DFT results

YB4 (yttrium tetraboride) (P4/mbm, No. 127), Y-site La (La_Y), 1 out of 8; HSE06 hybrid DFT; substitutional energy: 0.31 eV
MnCo2Al (Fm-3m, No. 225), Mn-site Ga (Ga_Mn), 1 out of 8; BEEF-vdW (remark: doubtful: it includes the strain energy of another functional's geometry); substitutional energy: 0.00 eV
YZrN2 (P4/mmm, No. 123), Y-site Ti (Ti_Y), 1 out of 8; r2SCAN+SOC; substitutional energy: 0.49 eV
In5GaP4As2 (P-4m2), Sb substituting for P (next to 4 In), 1 in 8; HSE06 hybrid DFT (remark: doubtful: it includes the strain energy of another functional's geometry); substitutional energy: 0.55 eV
sillimanite (Al2SiO5), Al-site Fe (Fe_Al) (6-fold site), 1 out of 8; WC (remark: doubtful: it includes the strain energy of another functional's geometry); substitutional energy: 5.02 eV
LiLa2FeO6 (R-3), P substituting for Li, 1 in 4; r2SCAN+rVV10 (remark: not the ground state; doubtful: the run may have ended in a false, metastable or unconverged electronic or spin state); substitutional energy: -2.41 eV
Hf6Zr2N (Fm-3m, No. 225), Hf-site Pb (Pb_Hf), 1 out of 24; r2SCAN meta-GGA (remark: doubtful); substitutional energy: 0.39 eV
SrZn5 (P6/mmm, No. 191), Zn-site Ga (Ga_Zn) (6-fold site), 1 out of 30; r2SCAN meta-GGA; substitutional energy: -0.07 eV